Calculated properties

RuPdAl2 (P4/mmm); r2SCAN; ΔHf: -0.9 eV/atom
A15 V3Rh; LDA; attenuation length at a wavelength of 30.4 nm from time-dependent DFT: 14.6 nm; attenuation length at a wavelength of 58.4 nm from time-dependent DFT: 6.8 nm; TDDFT reflectance at 30.4 nm: 0.76 %; TDDFT reflectance at 58.4 nm: 19.0 %
Ca2BeI6 (Cm); DD-r2SCANH with spin-orbit coupling; computed energy gap: 4.6 eV
Sc4N3S (#166); r2SCAN; minimum over directions of the r2SCAN phonon-limited resistivity ρ at 300 K: 13.58 μΩ-cm; ratio of the largest to the smallest principal resistivity calculated with r2SCAN: 8.8; phonon-limited resistivity at 77 K from the Ziman formula (r2SCAN): 0.69 μΩ-cm; phonon-limited (1/ρ)(dρ/dT) at T = 300 K from r2SCAN: 0.495 % per K; τ_Drude (300 K, r2SCAN): 22.4 fs; r2SCAN plasma frequency: 3.37 eV
Na3CuO2 (#72); HSE06; computed minimum direct energy gap: 2.70 eV
K3Ag3As2 (#166); r2SCAN+rVV10 with independent particles and r2SCAN+rVV10's gap, where absorption reaches 1 per μm; photon energy at which the absorption coefficient reaches 1 μm⁻¹: 1.31 eV
CsLiTe (#194); HSE06; computed minimum direct energy gap: 2.74 eV; crystallographic density Dx: 3.93 g/cm^3
LaBr4O2(ClO2) (#2); r2SCAN+rVV10; ΔHf: -0.8 eV/atom
β-cesium lead tribromide; r2SCAN, of the electrons alone; birefringence δ: 0.072; optical refractive index: 2.029
SrCuSi (P-6m2); r2SCAN; average volume per atom: 23 Å^3/atom
Hf2Nb(SH)S5 (#8); r2SCAN+D4; net spin moment: 0.0 μB/atom
MgZn2-type HfAl2; r2SCAN, for the best-conducting or the mean polarisation; first plasmon energy Ep (best-conducting or mean polarisation): 17.35 eV
Cs3TaS4 (#217); HSE06; computed energy gap: 3.7 eV
TcCdB4 (#55); r2SCAN; αV/3 at 300 K (r2SCAN, full QHA): 7.3 ppm/K; degree of cancellation of the positive thermal expansivity contribution by negative-γ phonon modes at T = 300 K (r2SCAN meta-GGA): 0.0 %
PbCdS2 (#166); PBEsol; net spin moment: 0.0 μB/atom
Li3BiO4 (#136); r2SCAN; conduction-band effective mass: 0.59 m0
La6SnSb (#225); PBE; average volume per atom: 32 Å^3/atom
Pd3HgTl2 (#191); r2SCAN; phonon-limited electrical resistivity at 300 K in the lowest-resistivity direction: 8.38 μΩ-cm; ratio of the largest to the smallest principal resistivity: 3.38; phonon-limited resistivity at 77 K from the Ziman formula (r2SCAN): 3.46 μΩ-cm; phonon-limited (1/ρ)(dρ/dT) at T = 300 K from r2SCAN: 0.34 % per K; τ_Drude (300 K, r2SCAN): 10.5 fs; r2SCAN plasma frequency: 5.43 eV
ScAc3O6 (#146); r2SCAN; net spin moment: 0.0 μB/atom
Na2RhH5 (P4/mmm); r2SCAN; average volume per atom: 11 Å^3/atom
YNiSi3 (#65); r2SCAN; shear modulus: 94 GPa; Young's modulus E: 227 GPa
LuCdCCl (P-3m1), gap: own, wavelength: 589, thickness: 500; r2SCAN+rVV10; double refraction for 589 nm light: 0.638
AgPH2Se2 (#12); rev-vdW-DF2; ΔHf: 0.0 eV/atom
Li4H3F (#156); r2SCAN; hydrostatic charge constant (dh): 12.4 pC/N; lowest principal piezoelectric d coefficient (E ∥ polar axis): -24.3 pC/N; highest piezoelectric charge constant in shear: 67.5 pC/N; maximum thickness-shear electromechanical coupling coefficient k²: 42.5 %